Simulation summary

Q: What does RPBE give for a single Al adatom on θ-TaN(0001), with a full layer of NH in the places of the next N (remark: the same calculation in r2SCAN+rVV10 missed its lab check on metal adatoms; an idealized termination)?
A: The Eb of the adatom relative to the free atom (negative = bound) is -2.963 eV.

Q: What does DFT-PBEsol give for a single rhodium adatom on rhodium (111) with cobalt on a quarter of the top-layer lattice sites (remark: the same calculation in r2SCAN+rVV10 missed its lab check on metal adatoms; the program warned about an electronic state; the added element's arrangement is assumed)?
A: The Eb of the adatom relative to the free atom (negative = bound) is -5.283 eV.

Task: estimate the DFT-PBEsol result for an isolated Ru adatom on a pseudomorphic Pt monolayer on Ir(111) (remark: the same calculation in r2SCAN+rVV10 missed its lab check on metal adatoms; the added element's arrangement is assumed).
Answer: Eb of the adatom relative to the free atom (negative = bound) -4.576 eV

Q: What does RPBE give for a lone Co adatom on the Sn-alloyed Mo(110) surface, with Sn in 25% of top-layer sites (remark: the same calculation in r2SCAN+rVV10 missed its lab check on metal adatoms; the added element's arrangement is assumed)?
A: The Eb of the adatom relative to the free atom (negative = bound) is -3.442 eV.

Task: estimate the RPBE result for an individual Mo adatom on Cu(100) in the presence of 0.25 ML of coadsorbed I (remark: the same calculation in r2SCAN+rVV10 missed its lab check on metal adatoms; the added element's arrangement is assumed).
Answer: Eb of the adatom relative to the free atom (negative = bound) -2.771 eV

Q: What does DFT-PBEsol give for a single Ru adatom on one layer of pseudomorphic Ta on W(110) (remark: the same calculation in r2SCAN+rVV10 missed its lab check on metal adatoms; the added element's arrangement is assumed)?
A: The Eb of the adatom relative to the free atom (negative = bound) is -7.471 eV.

Q: What does DFT-PBEsol give for a single Ti adatom on Ta(110) (remark: the same calculation in r2SCAN+rVV10 missed its lab check on metal adatoms; functionals disagree on its spin)?
A: The Eb of the adatom relative to the free atom (negative = bound) is -5.383 eV.

Q: What does DFT-PBEsol give for an individual Mo adatom on the (2×1) reconstruction of Si(100) with all dimer atoms singly H-terminated (remark: the same calculation in r2SCAN+rVV10 missed its lab check on metal adatoms; the adatom is metastable, as it's lower once it enters or rearranges the surface; it lies within the top layers, so is no ordinary adatom)?
A: The Eb of the adatom relative to the free atom (negative = bound) is -4.081 eV.